Calculated properties

r2SCAN meta-GGA run on Ti6NbBi intermetallic [Amm2, #38] finished: unsigned on-site spin magnetic moment (Nb, w/ SOC) = 0.22 Bohr magnetons
r2SCAN meta-GGA run on Y2MnIr2 intermetallic [Immm, #71] finished: unsigned on-site spin magnetic moment (Mn, w/ SOC) = 3.86 Bohr magnetons
r2SCAN meta-GGA run on rhodium titanium telluride (RhTi2Te4) [C2/m, #12] finished: unsigned on-site spin magnetic moment (Ti, w/ SOC) = 0.72 Bohr magnetons
r2SCAN meta-GGA run on LiYb(CN2)2 [Pbcn, #60] finished: unsigned on-site spin magnetic moment (Yb, w/ SOC) = 0.77 Bohr magnetons, total spin magnetic moment with spin-orbit coupling = 0.91 μB per formula unit
r2SCAN meta-GGA run on MgFeIr6 intermetallic [P4/mmm, #123] finished: unsigned on-site spin magnetic moment (Fe, w/ SOC) = 3.19 Bohr magnetons
r²SCAN+U run on BiCuNpO6 [Cc] finished: unsigned on-site spin magnetic moment (Cu, w/ SOC) = 0.66 Bohr magnetons
r²SCAN+U run on thallium plutonium tin bromide (TlPuSn2Br8) [P-1, #2] finished: unsigned on-site spin magnetic moment (Pu, w/ SOC) = 4.65 Bohr magnetons, total spin magnetic moment with spin-orbit coupling = 4.86 μB per formula unit
r²SCAN+U run on PbZnNiO4 [Imma] finished: unsigned on-site spin magnetic moment (Ni, w/ SOC) = 1.70 Bohr magnetons
r2SCAN meta-GGA run on TiPtP [P-62m] finished: unsigned on-site spin magnetic moment (Ti, w/ SOC) = 0.17 Bohr magnetons, total spin magnetic moment with spin-orbit coupling = 0.23 μB per formula unit
r²SCAN+U+rVV10 run on RbTiSn2Cl8 [P-1] finished: unsigned on-site spin magnetic moment (Ti, w/ SOC) = 0.81 Bohr magnetons, total spin magnetic moment with spin-orbit coupling = 1.00 μB per formula unit
r2SCAN meta-GGA run on barium lutetium neptunium oxide (Ba2LuNpO6) [Fm-3m, #225] finished: unsigned on-site spin magnetic moment (Np, w/ SOC) = 1.68 Bohr magnetons
r2SCAN meta-GGA run on TiPtGa intermetallic [P63/mmc, #194] finished: unsigned on-site spin magnetic moment (Ti, w/ SOC) = 0.42 Bohr magnetons